DFT results

2H-MoTe2 (P63/mmc), Sb dopant on a Mo site by hybrid DFT (HSE06) (remark: a charge may not be stable; this method missed its lab check) => double acceptor level (−1/−2) above Ev 1.01 eV, double acceptor level (−1/−2) below Ec 0.20 eV
a-InGaZnO4 with OH coverage of 6.9 nm⁻², N atom (in a molecule with no bond to the surface; bonded to 2 C and Si; accepting an H bond from O) of intact adsorbed SiMe3(NMe2), coverage 0.86 per nm² by r2SCAN+rVV10 (remark: one small patch, and a learned potential made the glass; the surface is metastable, as it has a lower form) => shortest N–C bond length 1.46 Å, d_max(N–C) 1.47 Å, d_N-Si 1.78 Å, H···acceptor distance of the hydrogen bond accepted from O 1.64 Å, vertical distance above the highest heavy atom of the adsorbate-free surface 1.2 Å
monoclinic ZrO2(-111) with a bridging hydroxyl coverage of 4.5 OH/nm², reaction O-H* + O-Hf(NEtMe)3* → (O)2Hf(NEtMe)2* + HNEtMe (later ligand exchange; following O-H* + Hf(NEtMe)4 → O-Hf(NEtMe)3* + HNEtMe; the grafted Hf is bonded to two O of the surface), 1.33 nm² cell by r2SCAN+rVV10 (remark: not checked against measurements; other bonds change too) => ΔE_rxn (separated products) 1.48 eV, energy required to desorb the gaseous product 0.61 eV
Hf0.5Zr0.5O2 in the antipolar Pbca structure, dual-substituted on the cation sublattice with 12.5% Al and 12.5% Ta, stress-free, one quasi-random Hf12Zr12Al4Ta4O64 cell by r2SCAN+rVV10 (remark: not checked against measurements) => theoretical E_gap (counting any defect levels) 3.89 eV
3C-SiC (F-43m), K dopant on a C site, charge +3, no free-carrier scattering, 1e20 defects/cm³ by PBEsol (partly with r2SCAN force constants) + T-matrix and Boltzmann transport (remark: the same calculation in r2SCAN missed its lab check on dopants that give free carriers; may not be converged in the phonon mesh; from a small supercell, whose images affect the defect strongly) => lattice thermal conductivity at 300 K with defect scattering from the mass difference only 328 W m⁻¹ K⁻¹
monoclinic HfO2 (P21/c), interstitial Mo, net spin 1 μB at charge -3 and 0 μB at charge -4 by HISS (remark: one charge is never the lowest (negative U); the host also self-traps holes; such values missed their lab check) => emission FWHM at 0 K for hole capture in charge state -4 0.40 eV
non-crystalline In–Ga–Zn oxide with [In]:[Ga]:[Zn] = 2:2:1, Ga atom (bonded to 4 O at 1.81 to 1.88 Å) (the lower in coupling of 2 such), defect-free, quenched sample 6 by r2SCAN with semicore states (remark: such values missed their lab check; a learned potential made the glass) => ⁷¹Ga QCC (C_Q) -18.5 MHz
gaseous W(CO)5(NH3)⁺, doublet, cation of: amminepentacarbonyltungsten by ωB97X-D3(BJ) => zero-point vibrational energy 2.166 eV
non-crystalline In–Ga–Zn oxide with [In]:[Ga]:[Zn] = 5:1:3, O atom (bonded to 3 In and 1 Zn; 3.73 Å from the defect) at interstitial H (charge -1; as a hydroxyl; nearest metals Zn at 2.6 Å, In at 2.6 Å, Zn at 3.0 Å, In at 3.0 Å and In at 3.2 Å) by LAK on r2SCAN geometries (remark: such values missed their lab check; a learned potential made the glass; it may ionize in a larger cell; metals trap two of the electrons, and in HSE06 such forms are almost never as stable as charge +1; includes a lasting rearrangement of the glass) => electric quadrupole coupling constant C_Q of the O-17 nucleus 2.90 MHz
the gas-phase dissociative electron attachment e⁻ + Fe(allyl)2 → Fe(allyl) + allyl⁻ by PBE0-D3(BJ)//ωB97X-D3(BJ) (remark: not checked against measurements; a ground state's spin is unsure) => thermochemical onset at 0 K 2.62 eV
TiO2:Ge (rutile, 1 Ge_Ti in 8 f.u.), (101) film clamped to the lattice of IrO2, space group P-1, the ideal rutile cell's axes, single domain at 0 K and fixed strain by DFT (LDA) (remark: the same calculation in r2SCAN+rVV10 missed its lab check; undoped rutile TiO2 comes out much too soft) => ⟨εs⟩ 136, static dielectric constant perpendicular to the film 147, zero-frequency relative permittivity along a 152, total (electronic + ionic) dielectric constant along b 113, static εr along c 143
amorphous In-Ga-Zn oxide (In:Ga:Zn = 4:2:3), O atom (bonded to 2 In and 1 Ga; 3.85 Å from the defect) at an O vacancy (charge 0; the missing O was bonded to 1 In, 1 Ga and 2 Zn; nearest metals Ga at 1.7 Å, Zn at 1.9 Å, Zn at 2.0 Å, In at 2.9 Å and Ga at 3.2 Å) by HSE06 on r2SCAN geometries (remark: such values missed their lab check; a learned potential made the glass) => electric quadrupole coupling constant C_Q of the O-17 nucleus 6.64 MHz